crystal, case, functional, remark, result
gas-phase AlH(CH3)2 + CH3CH(CH3)OH ⟶ AlH(CH3CH(CH3)O)(CH3) + CH4, -, ωB97M-V//ωB97X-D3(BJ), this method missed its lab check on activation energies, ΔH‡(298 K) relative to separated reactants on the singlet surface -24.4 kJ/mol
a-InGaO (In:Ga = 1:1), "O atom (bonded to 2 In and 1 Ga at 1.91 to 2.14 Å), pristine structure from quench run 8", r²SCAN with semicore states, such values missed their lab check; a learned potential made the glass, nuclear quadrupole coupling constant C_Q of ¹⁷O 5.74 MHz